VMo6 (R-3m), neutral Mo vacancy (next to 5 Mo and 3 V), 28-atom cell / HSE12s / average DOS within approximately ±0.4 eV of the Fermi level 0.501 states/eV per atom
Sn$_3$WS$_5$Se$_3$ (Cm), neutral vacant Se site (site 2 of 3), 24-atom cell / r2SCAN meta-GGA / average DOS within approximately ±0.4 eV of the Fermi level 0.061 states/eV per atom
ZnRh$_3$Ca$_2$ (R$\bar{3}$m), Ga-for-Zn substitution, 1 in 4 / r2SCAN+SOC / average DOS within approximately ±0.4 eV of the Fermi level 0.733 states/eV per atom
Ga$_6$ScLa (P4/mmm), neutral N in an interstitial position, 32-atom cell / HSE06 hybrid DFT / average DOS within approximately ±0.4 eV of the Fermi level 0.363 states/eV per atom
WC-type molybdenum phosphide, F-for-P substitution, 12.5% F / GGA-PBEsol / average DOS within approximately ±0.4 eV of the Fermi level 0.447 states/eV per atom
Al$_5$Nb$_3$ (P4/mmm), Pb-for-Al substitution (next to 6 Al and 6 Nb), 1 in 20 / r2SCAN-L / average DOS within approximately ±0.4 eV of the Fermi level 0.466 states/eV per atom
Mo$_5$Ta$_3$ (I4mm), neutral vacant Ta site (next to 8 Mo and 6 Ta), 32-atom cell / r2SCAN meta-GGA / average DOS within approximately ±0.4 eV of the Fermi level 0.606 states/eV per atom
CoNi2Cu3Al6 (Cmmm) / r2SCAN meta-GGA / average DOS within approximately ±0.4 eV of the Fermi level 0.271 states/eV per atom / spin polarization near E$_F$ -10.36 % / highest spin moment of any atom 0.776 μ_B
Ga$_2$Fe$_4$Mn$_2$C (P4/mmm), Pb-for-Ga substitution, 25% Pb / r2SCAN+SOC / average DOS within approximately ±0.4 eV of the Fermi level 0.561 states/eV per atom / net magnetic moment of the simulation cell (spin only) 33.74 μ_B / highest spin moment of any atom 3.336 μ_B / highest atom-resolved orbital moment m$_L$ in absolute value 0.063 μ_B
InCu$_3$Ag$_2$ (P3m1), Mg-for-Ag substitution (site 3 of 4), 1 in 16 / HSE06 hybrid DFT / average DOS within approximately ±0.4 eV of the Fermi level 0.259 states/eV per atom
CoAg3Al3 (R3m) / DFT-LDA / average DOS within approximately ±0.4 eV of the Fermi level 0.549 states/eV per atom / spin polarization near E$_F$ -24.76 % / highest spin moment of any atom 0.833 μ_B
Ni$_9$TiZr$_2$ (P4/mmm), neutral antisite Zr on the Ni sublattice (site 3 of 4), 48-atom cell / r2SCAN+rVV10 (remark: doubtful: the average over energy may be far from the value at the Fermi level itself, and can even change the other way) / average DOS within approximately ±0.4 eV of the Fermi level 0.315 states/eV per atom
Rh5InAl4 (P4/mmm), Tl substituting for Al (site 1 of 2), 1 in 16 / GGA-PBEsol / average DOS within approximately ±0.4 eV of the Fermi level 0.278 states/eV per atom
Fe4Pt5 (I4/mmm) / r2SCAN meta-GGA / average DOS within approximately ±0.4 eV of the Fermi level 0.779 states/eV per atom / spin polarization near E$_F$ -55.29 % / highest spin moment of any atom 3.333 μ_B
Sn$_3$TaSe$_8$ (P$\bar{3}$m1) / rev-vdW-DF2 / average DOS within approximately ±0.4 eV of the Fermi level 0.235 states/eV per atom
SnZrTe$_4$ (Imma), neutral antisite Sn on the Te sublattice (next to 1 Sn and 2 Zr), 24-atom cell / HSE06 hybrid DFT / average DOS within approximately ±0.4 eV of the Fermi level 0.278 states/eV per atom